First-principles data

LiAgGa2Te4 (I-4, no. 82), (1 1 0)-oriented surface by the study of adsorption in HSE06 (starting from r2SCAN's structures) → CO adsorption energy (HSE06) -0.34 eV
ordered CuIn0.5Al0.5S2 (I-4, no. 82) by hybrid DFT (HSE06) → calculated direct gap Eg^dir 2.07 eV, calculated band gap including spin-orbit coupling 2.05 eV